Computed values

gas-phase dissociative ionization e⁻ + RhCp(CO)(SMe2) → RhCp(CO)⁺ + Me2S + 2 e⁻; ωB97M-V//ωB97X-D3(BJ) (remark: not checked against measurements); thermochemical threshold at 0 K: 8.40 eV
gas-phase negative ion formation via e⁻ + SnF(OH)₃ → Sn(OH)₃⁻ + F; PBE0-D3(BJ)//ωB97X-D3(BJ) (remark: not checked against measurements); thermochemical threshold at 0 K: 1.78 eV
the gas-phase dissociative electron attachment e⁻ + InMe(dmae) → InMe + dmae⁻, dmae: 2-dimethylaminoethoxo; r2SCAN-D4//ωB97X-D3(BJ) (remark: not checked against measurements); thermochemical threshold at 0 K: 0.75 eV
Cl⁻ formation from gaseous TiCl₂(NH₂) by electron-induced ion-pair dissociation, leaving TiCl(NH₂)⁺; r2SCAN-D4//ωB97X-D3(BJ) (remark: not checked against measurements); thermochemical threshold at 0 K: 8.51 eV
gas-phase dissociative ionization e⁻ + Al(NMe3) → Al + NMe3⁺ + 2 e⁻; r2SCAN-D4//ωB97X-D3(BJ) (remark: not checked against measurements); thermochemical threshold at 0 K: 8.16 eV
electron-induced loss of a singly charged bromine cation from gas-phase CClBr₂ leaving neutral CClBr and 2 free electrons; PBE0-D3(BJ)//ωB97X-D3(BJ) (remark: not checked against measurements); thermochemical threshold at 0 K: 14.24 eV
gas-phase dissociative electron attachment e⁻ + AlCl2(NHMe) → AlCl2 + NHMe⁻; CCSD(T)//ωB97X-D3(BJ) (remark: not checked against measurements); thermochemical threshold at 0 K: 3.89 eV
electron-attachment-induced fragmentation of gaseous Bi(NH₂) into NH₂⁻ and a neutral bismuth atom; ωB97M-V//ωB97X-D3(BJ) (remark: not checked against measurements); thermochemical threshold at 0 K: 1.40 eV